With r2SCAN+rVV10, we obtain for the reaction [C6H4N3]* + MoO2Cl2 → Cl* + [C6H4N3]MoO2Cl at a full inhibitor layer of benzotriazole (bound by benzotriazole + OH* → C6H4N3* + H2O; 2.1 per nm²) on amorphous SiO2 with 4.1 OH per nm² (1.45 nm² cell) (remark: not checked against measurements; an unconfirmed saddle; one patch of a glass that a learned potential made; the slab has a lower form) a transition-state level, with the zero of energy at the separated reactants of 0.30 eV and a surface reaction barrier starting from the adsorbed state of 1.42 eV.